Calculated properties

Mn at the Σ17 (410)[001] symmetric tilt grain boundary in fcc Cu, substituting for Cu, 1.26 solute atoms per nm² | LDA + Landauer transport (remark: the same calculation in r2SCAN missed its lab check on pure metals' clean boundaries; the functionals differ widely on the added resistance; what a magnetic solute adds depends strongly on the functional; may not be converged) | solute-induced increase in specific grain boundary resistance: 0.038 fΩ m² | specific resistance (resistance × area): 0.163 fΩ m² | average reflection probability R: 15.6 % | area-normalised Landauer conductance, G/A: 0.9606 ×10¹⁵ S/m²
Cl guest atoms at the symmetric (10-11)[1-210] tilt boundary of hcp Ru, Ru-site substitution, solute areal density 1.52 nm⁻² | PBEsol + Landauer transport (remark: the same calculation in r2SCAN missed its lab check on pure metals' clean boundaries; may not be converged) | solute-induced increase in specific grain boundary resistance: 0.17 fΩ m² | specific resistance (resistance × area): 0.454 fΩ m² | average reflection probability R: 42.3 % | area-normalised Landauer conductance, G/A: 0.9324 ×10¹⁵ S/m²
Cl impurity in a Σ7 [-111](321) symmetric tilt boundary of BCC Mo, interstitial impurity, 1.08 impurity atoms per nm² | PBEsol + Landauer transport (remark: the same calculation in r2SCAN missed its lab check on pure metals' clean boundaries; may not be converged) | solute-induced increase in specific grain boundary resistance: 0.050 fΩ m² | specific resistance (resistance × area): 0.789 fΩ m² | average reflection probability R: 49.3 % | area-normalised Landauer conductance, G/A: 0.6250 ×10¹⁵ S/m²